DFT results

4H-SiC, missing Si atom adjacent to an interstitial F atom, 4H polytype, charge state -1, S = 1, hexagonal Si site, approximately Cs symmetry; r2SCAN on HSE06 geometries (remark: such values missed their lab check; not corrected for spin contamination; values under 150 MHz may be the supercell's); zero-field splitting D (spin-spin part only): 2002 MHz; size of the zero-field splitting E (spin-spin part only): 136 MHz